Crystal & Space group & System & Method & Remark & Formation energy [eV] \\
\hline
Ge13Si & R3m & neutral Ge vacancy (site 10 of 13), 42-atom cell, Ge-rich & PET-OMat-S (machine-learned potential) & - & 2.36 \\
Al$_{3}$GaMg$_{2}$O$_{8}$ & R$\bar{3}$m, no. 166 & neutral aluminum on the magnesium site, 28-atom cell, from the pure elements & r2SCAN+D3(BJ) & doubtful: it includes the strain energy of another functional's geometry & 2.75 \\
InScY$_{2}$N$_{4}$ & I4/mmm, no. 139 & neutral yttrium-site vacancy, 32-atom cell, from the pure elements & r2SCAN meta-GGA & doubtful: it includes the strain energy of another functional's geometry & 9.78 \\
In4TeSe2S & P3m1 & neutral Se-on-Te antisite (site 2 of 2), 48-atom cell, from the pure elements & PBE+D3(BJ) & - & -0.58 \\
ReSTe & I$\bar{4}$m2, no. 119 & neutral rhenium-site vacancy, 24-atom cell, from the pure elements & DFT (PBE) & - & 2.19 \\
Mo$_{2}$W$_{2}$Se$_{3}$Te$_{5}$ & P3m1, no. 156 & neutral tungsten-site vacancy (next to 6 Te), 36-atom cell, from the pure elements & PET-OMat-S (machine-learned potential) & doubtful: it includes the strain energy of another functional's geometry & 2.00 \\
Hg$_{3}$Li & P6$_{3}$/mmc, no. 194 & neutral lithium-site vacancy, 24-atom cell, Hg-rich & r2SCAN+D3(BJ) & doubtful: it includes the strain energy of another functional's geometry & 0.27 \\
GeSi$_{2}$N$_{4}$ & Cc, no. 9 & neutral nitrogen-site vacancy (site 1 of 4), 28-atom cell, from the pure elements & DFT (PBE) & doubtful: it includes the strain energy of another functional's geometry & 3.85 \\
MgGeTi2O6 & R3 & Vac_O^0 defect (3-fold site), 40-atom cell, from the pure elements & DFT (PBE) & - & 4.99 \\
Zn$_{5}$CdS$_{3}$Se$_{3}$ & P3m1, no. 156 & neutral sulfur on the selenium site (next to 3 Cd and 1 Zn), 36-atom cell, from the pure elements & WC & doubtful: it includes the strain energy of another functional's geometry & -0.32 \\
Sc$_{2}$O$_{2}$Se & I4/mmm, no. 139 & neutral selenium-site vacancy, 45-atom cell, from the pure elements & DFT (PBE) & - & 2.97 \\
PbBaSSe & R3m, no. 160 & neutral selenium-site vacancy, 28-atom cell, from the pure elements & PW91 & doubtful: it includes the strain energy of another functional's geometry & 2.98 \\